Simulation summary

Al₄NPAs₂ (space group R3m); PET-OMAD-S (machine-learned potential); mean atomic volume 19 Å³ per atom
T-La₂CuO₄ (space group I4/mmm); PBE; crystallographic density Dx 7.002 g/cc; average distance from each atom to its closest neighbor 2.138 Å; cell parameter a 3.814 Å; length of lattice vector c 13.21 Å; mean Cu-site bond distance (CN = 4) 1.907 Å [experiment: a = 3.81, c = 13.18 Å (tetragonal); La2CuO4 (Cmce): density 7.03 g/cm³ (single crystal, annealed in N2)]
MoSSe (space group P6₃mc), (0001) biaxial strain, ε = +0.75%; GFN1-xTB (tight binding) (remark: doubtful: it relaxed to a cell whose proportions differ from the given one's by over 8%); E_strained − E_unstrained 1.132 meV/atom; avg. in-plane stress (+ = tension) 1.244 GPa
CdHgSeTe (space group Pmm2); PW91; mean atomic volume 33 Å³ per atom
Ta₃SbS₁₀ (space group Pm); HSE06@PBE (remark: doubtful: the step to a band edge, which was taken from another method's bands, may not hold here); calculated band gap Eg 0.9 eV
BiTeBr (space group Pnma); CHGNet 0.3.0+D3(BJ) (machine-learned potential); lowest Γ-point phonon frequency excluding acoustic modes (imaginary reported as negative) 16.91 cm-1
AuCu2Sn (space group Pmmn), +3.38% shear strain between [001] and [010]; PBEsol; DOS near EF (about ±0.2 eV) 0.259 states/eV per atom; E_strained − E_unstrained 1.156 meV/atom; shearing stress (τ) 0.761 GPa
Pd₄Ni₂Si₃ (space group Amm2); PBEsol; cell parameter a 3.458 Å; cell length b 10.61 Å; length of lattice vector c 6.305 Å; crystallographic density Dx 9.005 g/cc; average distance from each atom to its closest neighbor 2.362 Å
YScSi₂O₇ (space group C2), (001) biaxial strain, ε = -1.5%; PBE; directional harmonic mean hole mass ⟨1/mh*⟩⁻¹ 2.622 m0; E_strained − E_unstrained 4.062 meV/atom; avg. in-plane stress (+ = tension) -3.365 GPa
Ba3SrTe4 (space group Pm-3m), +2% uniaxial strain along [110], other dimensions held; HSE06@PBE; calculated band gap Eg 2.2 eV
Ba₂ZrSnO₆ (space group Fm3̄m), sheared by +1.2% between the [001] and [110] axes; PBEsol (remark: doubtful); CBM effective mass 0.46 m0
CdAsTe₃ (space group C2/m), in the unit cell of CdPTe₃; RPBE+D3 (remark: doubtful); DOS near EF (about ±0.2 eV) 0.229 states/eV per atom
HfGeSi (space group F222); PET-OMat-S (machine-learned potential); bulk elastic modulus 124 GPa
InGaAs2 (space group P3m1), +1.6% biaxial strain in the (0001) plane; MACE-MPA-0 (machine-learned potential) (remark: without LO-TO splitting); highest Γ-point phonon frequency 231 cm-1
alpha-Si₃N₄, -0.5% strain applied along the [0001] axis; PW91; CBM effective mass 0.68 m0 [experiment: Si3N4 (amorphous): electron mass 0.5 m_e (film, approximate value)]
GeC₃O₈ (space group C2), (001) biaxial strain, ε = +3%; GLLB-SC; CBM effective mass 0.95 m0
TaVN₂ (space group Amm2); r2SCAN; calculated band gap Eg 0.0 eV
GaB₃As₄ (space group Pmm2); PBEsol; mean atomic volume 16 Å³ per atom
Na4Ag4SeSTe2 (space group I4mm), +1.2% biaxial strain in the (001) plane; r2SCAN; mean atomic volume 23 Å³ per atom
ScMoGa2 (space group Pmm2); PET-OMAD-S (machine-learned potential); mean atomic volume 17 Å³ per atom
GaAl2N3 (space group Cm); PBE; min. Al–1NN distance 1.900 Å; longest Al bond length in the first coordination shell 1.920 Å
Cu₆AlSn (space group Pmm2); vdW-DF-cx; heat of formation -0.1 eV atom⁻¹
ordered Si₀.₇₅Sn₀.₂₅ (space group Cm), in the unit cell of Ga₃Sn; PBE; DOS near EF (about ±0.2 eV) 0.508 states/eV per atom
anti-CdCl2-type Cs₂O; PBEsol (remark: doubtful); static relative permittivity 12
Ga₂Te₂ClI, two-dimensional crystal; PBEsol (remark: doubtful); conduction band minimum below the vacuum level 4.3 eV
SnSi4Ge5 (space group R3m); LDA; mean atomic volume 23 Å³ per atom
ordered Al₀.₅Ga₀.₅Bi (space group P4/mmm); PBE; heat of formation 0.2 eV atom⁻¹
AgSbS2 (space group R3m); PBE; CBM effective mass 0.17 m0
TaP (space group P-6m2); PBEsol; DOS near EF (about ±0.2 eV) 0.145 states/eV per atom; intraband plasma frequency ωp (isotropic average) 2.152 eV; intraband plasma energy for polarisation parallel to the c axis 2.545 eV; direction-averaged ρλ 49.63 10⁻¹⁶ Ω m²; product of resistivity and electron mean free path in the ab plane 58.03 10⁻¹⁶ Ω m²; product of resistivity and electron mean free path along the c direction 38.48 10⁻¹⁶ Ω m²
ordered Sc₀.₅Ga₀.₅N (space group R3̄m), +1.5% strain applied along the [112̄0] axis; PBEsol; directional harmonic mean hole mass ⟨1/mh*⟩⁻¹ 0.630 m0; E_strained − E_unstrained 1.877 meV/atom; applied uniaxial stress (σ > 0 for tension) 3.921 GPa
ZrS₂, two-dimensional crystal; PBE; lowest Γ-point phonon frequency excluding acoustic modes (imaginary reported as negative) 144.7 cm-1
BaSrTiZrO₆ (space group F4̄3m), (001) biaxial strain, ε = -0.8%; PBEsol (remark: doubtful); directional harmonic mean hole mass ⟨1/mh*⟩⁻¹ 1.189 m0